{"formula": "La2B5", "sg": "#15", "xc": "r²SCAN", "remark": "metallic, and in good metals electrons carry most of the heat", "bulk modulus divided by modulus of rigidity": 1.78, "speed of longitudinal sound waves [km s⁻¹]": 5.77, "transverse sound velocity [km s⁻¹]": 3.27, "average elastic wave velocity v_m [km s⁻¹]": 3.63, "characteristic Debye temperature Θ [K]": 445, "minimum lattice thermal conductivity [W/(m·K)]": 1.2}
{"formula": "Fe2Pd8Te", "sg": "#12", "xc": "r²SCAN", "remark": "metallic, and in good metals electrons carry most of the heat", "bulk modulus divided by modulus of rigidity": 3.93, "speed of longitudinal sound waves [km s⁻¹]": 4.40, "transverse sound velocity [km s⁻¹]": 1.92, "average elastic wave velocity v_m [km s⁻¹]": 2.17, "characteristic Debye temperature Θ [K]": 260, "minimum lattice thermal conductivity [W/(m·K)]": 0.74}
{"formula": "LaMgPt2Si2", "sg": "P-3m1", "xc": "r²SCAN", "remark": "metallic, and in good metals electrons carry most of the heat", "bulk modulus divided by modulus of rigidity": 2.44, "speed of longitudinal sound waves [km s⁻¹]": 4.66, "transverse sound velocity [km s⁻¹]": 2.40, "average elastic wave velocity v_m [km s⁻¹]": 2.68, "characteristic Debye temperature Θ [K]": 301, "minimum lattice thermal conductivity [W/(m·K)]": 0.74}
{"formula": "Cu2SnS2", "sg": "#6", "xc": "r²SCAN", "bulk modulus divided by modulus of rigidity": 3.12, "speed of longitudinal sound waves [km s⁻¹]": 3.35, "transverse sound velocity [km s⁻¹]": 1.59, "average elastic wave velocity v_m [km s⁻¹]": 1.79, "characteristic Debye temperature Θ [K]": 196, "minimum lattice thermal conductivity [W/(m·K)]": 0.49}
{"formula": "Zr2Co2In", "sg": "#65", "xc": "r²SCAN", "remark": "metallic, and in good metals electrons carry most of the heat", "bulk modulus divided by modulus of rigidity": 2.06, "speed of longitudinal sound waves [km s⁻¹]": 4.93, "transverse sound velocity [km s⁻¹]": 2.68, "average elastic wave velocity v_m [km s⁻¹]": 2.99, "characteristic Debye temperature Θ [K]": 341, "minimum lattice thermal conductivity [W/(m·K)]": 0.84}
{"formula": "umbite (K2ZrSi3O9·H2O)", "xc": "r²SCAN", "bulk modulus divided by modulus of rigidity": 1.35, "speed of longitudinal sound waves [km s⁻¹]": 5.79, "transverse sound velocity [km s⁻¹]": 3.54, "average elastic wave velocity v_m [km s⁻¹]": 3.91, "characteristic Debye temperature Θ [K]": 486, "minimum lattice thermal conductivity [W/(m·K)]": 1.3}
{"formula": "CsRbSiTeS2", "sg": "#12", "xc": "r²SCAN+rVV10", "bulk modulus divided by modulus of rigidity": 2.11, "speed of longitudinal sound waves [km s⁻¹]": 2.72, "transverse sound velocity [km s⁻¹]": 1.47, "average elastic wave velocity v_m [km s⁻¹]": 1.64, "characteristic Debye temperature Θ [K]": 150, "minimum lattice thermal conductivity [W/(m·K)]": 0.30}
{"formula": "RbAlBP2O8(OH)", "sg": "P21/c", "xc": "r²SCAN", "bulk modulus divided by modulus of rigidity": 1.50, "speed of longitudinal sound waves [km s⁻¹]": 5.78, "transverse sound velocity [km s⁻¹]": 3.43, "average elastic wave velocity v_m [km s⁻¹]": 3.80, "characteristic Debye temperature Θ [K]": 495, "minimum lattice thermal conductivity [W/(m·K)]": 1.3}